Simulation summary

When the (001) surface of Ba2Sc8In2Ga2O3 (I4/mmm) is calculated with DFT-r2SCAN, the γ_surf is 0.22 J m⁻².